Calculated properties

Ta₃NbGe₄ [Pmmm, #47] by DFT-PBEsol => density of states within about 0.2 eV of the Fermi level 0.637 states/eV per atom
AgAu₂Sn [R3m, #160], fixed AgCu₂Sn cell by DFT-PBEsol => density of states within about 0.2 eV of the Fermi level 0.243 states/eV per atom
SnOS [P4/nmm] by DFT (LDA) => density of states within about 0.2 eV of the Fermi level 0.466 states/eV per atom
TiWCo₄ [F-43m, #216], biaxially strained by +2.25% in the (111) plane by DFT-r2SCAN => density of states within about 0.2 eV of the Fermi level 0.873 states/eV per atom, spin polarisation near the Fermi level -20.95 %, largest spin moment on one atom 1.684 μB
Pt₄GeSi [P-6m2, #187], fixed Ni₄GeSi cell by DFT-PBE => density of states within about 0.2 eV of the Fermi level 0.391 states/eV per atom
NbWC [P3m1, #156], -0.5% [11-20] uniaxial strain by DFT-PBEsol => density of states within about 0.2 eV of the Fermi level 0.358 states/eV per atom, mean Fermi velocity 6.355 10⁵ m/s, energy relative to the unstrained cell 0.481 meV/atom, uniaxial stress, positive in tension -2.152 GPa
Fe₄Co [R-3m, #166] by DFT-r2SCAN => density of states within about 0.2 eV of the Fermi level 0.426 states/eV per atom, spin polarisation near the Fermi level -37.98 %, largest spin moment on one atom 2.791 μB
TiHfSe₄ [P-3m1, #164] by optB88-vdW (remark: doubtful) => density of states within about 0.2 eV of the Fermi level 0.163 states/eV per atom
TaNBr [R3m, #160], under 1 GPa by rev-vdW-DF2 => density of states within about 0.2 eV of the Fermi level 0.463 states/eV per atom
W₃GeSi₅ [Fmm2, #42], under 7.5 GPa by DFT-PBE (remark: doubtful) => density of states within about 0.2 eV of the Fermi level 0.095 states/eV per atom
BAlAsSb [R3m], at 4 GPa by DFT-PBE => density of states within about 0.2 eV of the Fermi level 0.330 states/eV per atom
SbVS4 [P3m1] by DFT-r2SCAN => density of states within about 0.2 eV of the Fermi level 0.528 states/eV per atom, spin polarisation near the Fermi level 45.15 %, largest spin moment on one atom 1.350 μB